First-principles data

Crystal & Symmetry & System & Functional & Distance between Cd and its closest neighboring atom at the core, charge 0 [Å] & Löwdin charge on Cd at the dislocation core in charge state 0 [e] & Separation between the most favourable binding site and the centre of the dislocation core in charge state 0 [Å] & Excess Voronoi volume, in the undecorated dislocation core, of the lowest-energy site for defect charge 0 [%] \\
\hline
Si & Fd-3m, #227 & Cd_Si at the 90° Shockley partial, Burgers vector 1/6⟨112⟩, line along ⟨110⟩, glide plane (111), core structure: glide set, with the double-period reconstruction, one defect per 15.4 Å of line & r2SCAN meta-GGA & 2.51 & 1.27 & 0.9 & 2.3 \\